Calculated properties

tetragonal cobalt gold telluride (Co2AuTe4) (I4_1/amd), Te-site Br (Br_Te), 1 out of 16; HSE; electronic DOS in a window of about ±0.4 eV centered on the Fermi energy: 0.216 states/eV per atom
monoclinic francium zinc telluride (Fr2ZnTe2) (C2/c), Te-site Bi (Bi_Te), 1 out of 12; r2SCAN+D3(BJ)-ATM; substitution energy E_sub: 2.23 eV
zinc-blende aluminium arsenide (F-43m); r²SCAN; lattice parameter a: 5.677 Å; vs measured: a = 5.66 Å (cubic, single crystal, 300 K)
rhombohedral Ga2In2N3As (R3m), In-site Pb (Pb_In) (4-fold site), 1 out of 8; r²SCAN; electronic DOS in a window of about ±0.4 eV centered on the Fermi energy: 0.116 states/eV per atom
tetragonal Ca5Se4Te (I4/m), (001) facet, slab thickness = 9.0 Å; HSE; calculated VBM–CBM gap: 3.06 eV
WPt3Cu2 (P4/mmm), (110) surface, 7.8 Å film; MS-PBEl; E_vac − EF: 4.97 eV
Zr4Cu4AlGa3 (P-43m); MACE-MPA-0 (machine-learned potential); incompressibility: 95 GPa
Co3PtNi2 (I41/amd); EAM (force field) (remark: without LO-TO splitting); highest optical phonon frequency at Γ: 300 cm-1
monoclinic scandium orthoaluminate (P2_1/m); GGA-PBEsol; lowest zone-centre optic mode frequency (negative when imaginary): 121.7 cm-1
zirconium aluminum arsenide (Zr6AlAs2), (10-10)-oriented slab, thickness ≈ 13 Å, indices referred to the ordered cell, Hf substituted for the outermost Zr; HISS; calculated VBM–CBM gap: 0.00 eV
lithium niobate-type magnesium metatitanate, Ti-site Bi (Bi_Ti), 1 out of 8; r²SCAN; M_tot per cell: 0.999 μ_B; largest single-site spin moment (m_max): 0.165 μ_B
orthorhombic intermetallic TiTa5W6 (Immm), (001) facet, slab thickness = 20.3 Å; HISS; E_vac − EF: 5.14 eV
orthorhombic intermetallic CuNi2In (Cmcm); AM05; electronic DOS in a window of about ±0.4 eV centered on the Fermi energy: 0.582 states/eV per atom
tetragonal barium oxide (Ba5O4) (I4/m); r²SCAN; calculated VBM–CBM gap: 0.00 eV
monoclinic strontium iridium oxide (Sr3IrO6) (P2_1/c); r²SCAN (remark: not the ground state); lattice parameter a: 5.816 Å; b-axis length: 6.057 Å; unit cell dimension c: 10.13 Å
chalcopyrite zinc tin antimonide, Sb-site P (P_Sb), 1 out of 16; r²SCAN (remark: doubtful: the k-mesh, or the interpolation on it, may be too coarse); lattice parameter a: 6.322 Å; unit cell dimension c: 12.40 Å